DFT results

r2SCAN+D4 predicts that triclinic AuIF₈ (P1̄, no. 2) has a magnetic moment per atom of 0.00 μB per atom.
DFT (PBE) predicts that cubic Mn₄MgCu₃O₁₂ (Im3̄, no. 204) has a magnetic moment per atom of 0.45 μB per atom.
hybrid DFT (HSE06) gives orthorhombic TaMgLiO₄ (Cmcm, no. 63) a magnetic moment per atom of 0.00 μB per atom.
DFT (PBE) gives orthorhombic IrLiB (Fddd, no. 70) a magnetic moment per atom of 0.00 μB per atom.
r2SCAN+U predicts that monoclinic SnFeY₂O₇ (C2/m, no. 12) has a magnetic moment per atom of 0.36 μB per atom.
DFT (r2SCAN) predicts that Pt2In3 (P-3m1) has a magnetic moment per atom of 0.00 μB per atom.
DFT (PBE) predicts that tetragonal TaK₃Te₄ (P4̄2₁c, no. 114) has a magnetic moment per atom of 0.00 μB per atom.
r2SCAN+D4 predicts that trigonal S₂Cl₄O₃ (P3̄, no. 147) has a magnetic moment per atom of 0.00 μB per atom.
r2SCAN+U predicts that CsScCrF6 (I-4m2) (remark: the magnetic order is undecided) has a magnetic moment per atom of 0.00 μB per atom.
hybrid DFT (HSE06) predicts that tetragonal ZrHfSr₂O₆ (I4/m, no. 87) has a magnetic moment per atom of 0.00 μB per atom.
HSEsol predicts that orthorhombic Lu₂O₂IBr (Pmma, no. 51) has a magnetic moment per atom of 0.00 μB per atom.
DFT (r2SCAN) predicts that orthorhombic MoNa₃O₃N (Pmn2₁, no. 31) has a magnetic moment per atom of 0.00 μB per atom.
DFT (PBE) gives CaC2-type LaC₂ a magnetic moment per atom of 0.00 μB per atom.
r2SCAN+U predicts that YMnO3 (P21/m) has a magnetic moment per atom of 0.00 μB per atom. In experiments on YMnO3 (hexagonal, P63cm), the saturation moment per atom is 0.04 μB (in a saturating field, average per Mn over oxygen-deficient strained film on Al2O3 with coexisting ferromagnetic and antiferromagnetic regions, SQUID magnetometry).
r2SCAN+U predicts that orthorhombic MnSiO₃ (C222₁, no. 20) has a magnetic moment per atom of 0.00 μB per atom.
DFT (r2SCAN) gives monoclinic ZrYF₇ (P2₁, no. 4) a magnetic moment per atom of 0.00 μB per atom.
DFT (r2SCAN) gives rhombohedral Cu₃LiCs₂F₁₂ (R3̄m, no. 166) a magnetic moment per atom of 0.00 μB per atom.
DFT (r2SCAN) gives hexagonal ZnEu₂Si₃ (P6/mmm, no. 191) a magnetic moment per atom of 0.00 μB per atom.
DFT (r2SCAN) predicts that monoclinic TaFeSr₂O₆ (P2₁/c, no. 14) has a magnetic moment per atom of 0.00 μB per atom.
DFT (PBE) gives cubic IrLa (Pm3̄m, no. 221) a magnetic moment per atom of 0.00 μB per atom.
DFT (r2SCAN) predicts that LaWO3N (Ima2) has a magnetic moment per atom of 0.00 μB per atom.
DFT (r2SCAN) gives hexagonal GaZn₂Ba₂Ge (P6̄m2, no. 187) a magnetic moment per atom of 0.03 μB per atom.
r2SCAN+rVV10 gives diaspore (AlO₂H) a magnetic moment per atom of 0.00 μB per atom.
DFT (r2SCAN) predicts that monoclinic VMn₂O₄ (C2/m, no. 12) has a magnetic moment per atom of 0.00 μB per atom.
r2SCAN+U predicts that LiFe2F7 (I212121) has a magnetic moment per atom of 0.00 μB per atom.
r2SCAN+rVV10 gives orthorhombic V₂LiF₇ (Immm, no. 71) (remark: the magnetic order is undecided) a magnetic moment per atom of 0.40 μB per atom.
DFT (r2SCAN) predicts that monoclinic CoFe₂MnSc₂ (C2/m, no. 12) has a magnetic moment per atom of 1.21 μB per atom.
r2SCAN+rVV10 predicts that hexagonal LiNaTe (P6₃mc, no. 186) has a magnetic moment per atom of 0.00 μB per atom.
DFT (r2SCAN) predicts that orthorhombic TcTh₂N₃ (Immm, no. 71) has a magnetic moment per atom of 0.00 μB per atom.
DFT (PBEsol) predicts that tetragonal ReCuO₄ (I4̄, no. 82) has a magnetic moment per atom of 0.00 μB per atom.
DFT (r2SCAN) predicts that trigonal BeNi₂LiSi₂ (P3̄m1, no. 164) has a magnetic moment per atom of 0.00 μB per atom.
DFT (r2SCAN) gives orthorhombic OsRb₂As₂ (Ibam, no. 72) a magnetic moment per atom of 0.00 μB per atom.